When a free-standing (100) slab, 1.07 nm thick, of cubic copper (space group Fm3̄m) (6 atomic layers thick, top surface covered by an ordered fluorine overlayer at 7.8 atoms nm⁻²) is calculated with r²SCAN, the F height above the topmost atom of the film is 1.40 Å and the minimum distance between adsorbed F and its nearest Cu neighbor is 1.94 Å.